{"formula": "Te8Se", "sg": "C2", "case": "(100) surface, 11.1 Å film", "xc": "DFT-PBEsol", "ionization potential [eV]": 4.79}
{"formula": "AlAs", "case": "thin (10-10)-oriented layer, t ≈ 14 Å, outermost As atoms replaced with N", "xc": "DFT-HSE06", "ionization potential [eV]": 5.22}
{"formula": "zinc-blende Sn0.5Ge0.5 (110) surface", "case": "H-terminated 6.5 Å slab", "xc": "DFT-PBE", "ionization potential [eV]": 4.73}
{"formula": "Sb2SeTe2", "case": "As replacing Se (As(Se)) in a sheet, in-plane biaxial strain ε = +1.2%, substitution fraction 1/7", "xc": "DFT-HSE06", "ionization potential [eV]": 5.31}